Computed values

| Crystal | Space group | System | Functional | Remark | Result |
|---|---|---|---|---|---|
| Ga2LaP3 | P21/m | - | r2SCAN+rVV10 | - | formation energy -0.79 eV per atom |
| Mn4Al9 | P63/mmc | - | r²SCAN | the magnetic order is undecided | magnetic moment 0.00 Bohr magnetons per atom |
| NiSc2Se5 | Cm | - | r2SCAN+rVV10 | the magnetic order is undecided | largest atomic magnetic moment 0.79 Bohr magnetons; J_s 0.02 T; spin polarization ratio at the Fermi energy (absolute value) 42 %; lowest energy among non-FM spin configurations, referenced to FM 0.0 meV per magnetic atom |
| ZnCo2O4 (zinc cobaltite) | Imma | without spin polarization | r2SCAN+U | - | G 100 GPa; elastic modulus 256 GPa |
| Fe3Rh | Fm-3m | (111) surface | r²SCAN | - | surface formation energy 2.56 J/m^2 |
| Hf3Ir9Os3Re | Fm-3m | - | r²SCAN | - | G 190 GPa; elastic modulus 474 GPa |
| Mg2O5Sc2 | Pbam | - | r²SCAN | - | magnetic moment 0.00 Bohr magnetons per atom |
| AlMg3N4Sc | P21/c | - | r²SCAN | - | formation energy -1.35 eV per atom |